{"formula": "YTcB2", "sg": "Pnma, #62", "case": "temperature: 300", "xc": "Boltzmann equation in r2SCAN", "mean width of the phonons, as a share of their frequency, at 300 K by the Boltzmann equation in r2SCAN [%]": 0.49, "share of the lattice thermal conductivity that is tunnelling between modes at 300 K by the Boltzmann equation in r2SCAN [%]": 0.42}
{"formula": "Y3AgCuAuTe6", "sg": "P3, #143", "xc": "DFT-r2SCAN", "volume [Å³/atom]": 30}
{"formula": "Be4TeSe3", "sg": "P-43m", "xc": "r2SCAN+rVV10", "volume [Å³/atom]": 18}
{"formula": "BeB2C2", "sg": "Pmmn, #59", "xc": "time-dependent r2SCAN", "main peak of electron energy loss by TDDFT [eV]": 25.2}
{"formula": "PdSiSe3(101) surface", "sg": "C2/m, #12", "xc": "r2SCAN+rVV10", "surface energy [J/m2]": 0.2}
{"formula": "Na2MgMnF6", "sg": "R3", "xc": "r2SCAN+U", "density [g/cm³]": 3.25, "energy above competing phases [meV/atom]": 13}
{"formula": "MnAu", "sg": "P4/mmm", "xc": "DFT-r2SCAN", "magnetic moment [μB/atom]": 0.0}
{"formula": "V4W5O25", "sg": "I-4, #82", "xc": "r2SCAN+U", "magnetic moment [μB/atom]": 0.0}
{"formula": "NaLaSnTe3", "sg": "Imm2, #44", "xc": "DFT-HSE06", "computed band gap [eV]": 1.6}
{"formula": "SiTe2", "sg": "Fdd2, #43", "xc": "DFT-HSE06", "formation energy [eV/atom]": -0.1}
{"formula": "MnZr(BO3)2", "sg": "R-3", "xc": "r2SCAN+U", "magnetic moment [μB/atom]": 0.0}
{"formula": "Pt8Ir2Te3Se17", "sg": "Pm, #6", "xc": "DFT-r2SCAN", "volume [Å³/atom]": 24}
{"formula": "TlSb2O6", "sg": "P-31m, #162", "case": "start: PBEsol", "xc": "G0W0@PBEsol", "quasiparticle weight Z at the Fermi level by G0W0 from PBEsol": 0.58, "narrowing of the bands at the Fermi level by G0W0 from PBEsol [%]": -9, "occupied bandwidth by G0W0 from PBEsol [eV]": 11.67}
{"formula": "MgSi2P2Cl2", "sg": "R3m, #160", "xc": "r2SCAN+rVV10", "bulk modulus [GPa]": 34}
{"formula": "YScTe2Se2", "sg": "C2/c", "xc": "DFT-r2SCAN", "magnetic moment [μB/atom]": 0.0}
{"formula": "Hg3As4O8", "sg": "P2_1/c, #14", "xc": "r2SCAN+rVV10", "formation energy [eV/atom]": -1.0}
{"formula": "CaCdSeS", "sg": "R3m, #160", "xc": "MPB, on r2SCAN with the gap of HSE06", "shortest wavelength at which a waveguide's dispersion is anomalous [nm]": 679}
{"formula": "ZnGeTeO6", "sg": "P312", "xc": "DFT-r2SCAN", "formation energy [eV/atom]": -1.4}
{"formula": "La2Si2As2P3H", "sg": "P2_1, #4", "xc": "Boltzmann equation in r2SCAN", "share of the lattice thermal conductivity that is tunnelling between modes at 300 K by the Boltzmann equation in r2SCAN [%]": 4.40, "ratio of the lattice thermal conductivity in r2SCAN at 300 K in the best direction to that in the worst": 2.7, "lattice thermal conductivity in r2SCAN at 300 K in the worst direction [W/(m K)]": 2.37, "mean width of the phonons, as a share of their frequency, in r2SCAN at 300 K [%]": 0.9, "mean lattice thermal conductivity at 300 K by the Boltzmann equation in r2SCAN [W/(m K)]": 4.27}
{"formula": "CdSb2", "sg": "P21/c", "xc": "DFT-HSE06", "computed least direct gap [eV]": 0.69}
{"formula": "SbOCl2", "sg": "Fddd", "xc": "DD-r2SCANH with spin-orbit coupling", "excess of the least direct gap over the band gap by DD-r2SCANH [eV]": 0.17}
{"formula": "Ag4MgBeSi2Se8", "sg": "P-4, #81", "xc": "DFT-r2SCAN", "volume [Å³/atom]": 24}
{"formula": "MgNb6O16", "sg": "Cm", "xc": "DFT-PBEsol", "density [g/cm³]": 5.15, "energy above competing phases [meV/atom]": 38}
{"formula": "LiYMgWN4", "sg": "P2_1/c, #14", "xc": "DFT-r2SCAN", "computed least direct gap [eV]": 3.40}